Calculated properties

Q: What does RPBE//r²SCAN+rVV10 give for the reaction NH3(g) → NH2* + H* (dissociative adsorption; NH2 goes to the Sc atom and H to the N atom) at two bonded surface atoms (bare Sc and bare N) on GaN(10$\bar{1}$0) surface without adsorbates (1.32 nm² supercell) (remark: r2SCAN+rVV10 missed its lab check on barriers)?
A: The activation barrier (from the adsorbed state) is 0.74 eV, the transition-state energy (relative to the separated reactants) is -0.36 eV and the reverse barrier is 0.97 eV.

Task: estimate the DFT (r2SCAN) result for C on Si's site near the interface of SiO2 on the polar faces of 4H-SiC (2.3 Å into the amorphous SiO2 from interface 2, the C face, (000-1), of 4H-SiC against SiO2, at a site bonded to 4 O) (remark: one site in one model; a metastable level in HSE06; includes a wider rearrangement of the stack; involves a charge that breaks a bond of the interface's own; not converged with the cell's size; the same calculation in HSE06 missed its lab check).
Answer: transition level above valence band of 4H-SiC (0/-1) 2.25 eV and transition level above valence band of 4H-SiC (-1/-2) 2.12 eV

Task: estimate the r²SCAN molecular dynamics result for the recoil ejection of I from the surface of Si(111), with one H on each top Si atom, then modified (H replaced by I: 0.9 per nm²) (kick along the outward normal to the I atom, which has 1 I-Si bond to the surface and is outermost, 1.15 nm² cell at 0 K, one trajectory after a recoil of 4.247 eV).
Answer: force pulling the I back (at 20.59 fs) 1.92 eV/Å, force pulling the I back (at 44.79 fs) 1.97 eV/Å, force pulling the I back (at 73.39 fs) 1.74 eV/Å, force pulling the I back (at 108.59 fs) 1.19 eV/Å and force pulling the I back (at 156.99 fs) 0.34 eV/Å

Q: What does rev-vdW-DF2//r²SCAN+rVV10 give for the reaction GaCl(g) + H* → GaHCl* (insertion in a surface bond) at a surface N atom on InN(000$\bar{1}$) with adsorbed H (H adatoms at 0.75 per surface atom, 1.30 nm² cell) (remark: not checked against measurements)?
A: The adsorption energy before reaction (negative if bound) is -1.48 eV and the reaction energy (from the separated reactants to the product) is -0.47 eV.

Task: estimate the ωB97M-V/SMD//B3LYP-D4 result for HF2⁻-induced splitting of AlCl2(H2O)-NHAl(OH)2(H2O) (AlN model cluster) at its Al–N bond under aqueous conditions (3 additional explicit water molecules, 1 M etchant, pathway in which the metal first binds the incoming group) (remark: this method missed its lab check; the change with temperature is unreliable; the metal has fewer neighbors than in many solids, so may react far more easily than its film; the metal may hold too few waters; ωB97M-V's barriers on metals are below measured ones; forms with a further bridge, which can be much lower, were left out).
Answer: Gibbs energy barrier at 80 °C (largest rise from the reactants or any minimum reached first) 44.0 kJ/mol and log10 of the Eyring rate per bond in s⁻¹ (80 °C, 1 mol/L of etchant) 6.4

Task: estimate the DFT (r2SCAN) result for layered hexagonal phase of ZnS with a cadmium cation fraction of 50%, constrained to stay flat (stress-free, Zn$_{24}$Cd$_{24}$S$_{48}$ SQS supercell, one configuration) (remark: not checked against measurements).
Answer: energy relative to the wurtzite phase 261.4 meV per formula unit

Q: What does DFT-PBEsol give for the band of the O-H stretch of weakly hydrogen-bonded OH bonded to In and Zn (one mode per cell) at the reacting site after the step O-H* + O-SiH2(NHtBu)* → (O)2SiH2* + tBuNH2 (earlier: SiH2(NHtBu)2 binds at O-H and loses NHtBu as tBuNH2) on a-InGaZnO$_4$ (6.9 OH/nm²) (1.2 nm² surface cell) (remark: such values missed their lab check in r2SCAN+rVV10; one small patch, and a learned potential made the glass; the product may have lower forms)?
A: The harmonic wavenumber is 3509 cm-1.

Q: What does optB86b-vdW on r²SCAN geometries give for vacancy-assisted K migration in RuTi (Pm$\bar{3}$m, No. 221) (occupying the Ti lattice site, associated with a missing Ti atom) (remark: not checked against measurements; an upper bound; activation energies built on it missed their lab check)?
A: The migration barrier (in all three dimensions) is 2.61 eV and the top of the highest hop in which the guest moves (above the lowest guest-vacancy pair) is 0.74 eV.